First-principles data

Formula	Symmetry	Case	Functional	Remark	Result
NaYSTe	R3m	constrained to the YInSTe lattice	r²SCAN	-	⟨dNN⟩ 2.987 Å; ⟨d⟩ from the Na site to its 7 NNs 3.444 Å
AuCaSrSb	F-43m	-	GW (G0W0 from PBE)	-	calculated band-gap energy 1.02 eV
Al3CuIr4	P4/mmm	-	MACE-MPA-0 (machine-learned potential)	-	volume per atom 13.5 Å3/atom
Ta2Si3C5	P3m1	ε_[0001] = -0.75%, uniaxial	SevenNet-l3i5 (machine-learned potential)	-	wavenumber of the lowest-lying optical phonon at the Brillouin zone centre (negative if imaginary) 50.17 1/cm
ZrNb2Mo3	P4/mmm	on the lattice of TiNb2Mo3	rev-vdW-DF2	-	electronic density of states near the Fermi level (within about 0.2 eV) 0.916 states/eV per atom
ThNa2As2	P-3m1	-	r²SCAN	without LO-TO splitting	highest phonon wavenumber at q = 0 (without LO–TO splitting) 199 1/cm
CdAg2SiTe4	I-42m	-	HSE06	-	me* 0.11 m_e
molybdenum trisulfide	P4/ncc	-	HSE06+D3	-	calculated band-gap energy 1.91 eV
MoSrS4	I41/a	-	r²SCAN	-	formation enthalpy -1.15 eV per atom
In2AlBaGe	Imm2	-	PBEsol	-	electronic density of states near the Fermi level (within about 0.2 eV) 0.328 states/eV per atom; GH 23.56 GPa; VRH-averaged elastic modulus E 60.70 GPa; direction-averaged ωp 4.261 eV; orientation-averaged ρλ product 22.35 10⁻¹⁶ Ω m²; VRH Poisson's ratio 0.288
LiCl3	R-3m	-	HSE06	-	calculated band-gap energy 3.38 eV
orthorhombic copper germanate	-	-1.5% [010] uniaxial strain, lateral dimensions fixed	PBEsol+D3(BJ)	not the ground state	net spin moment 0.13 μB per atom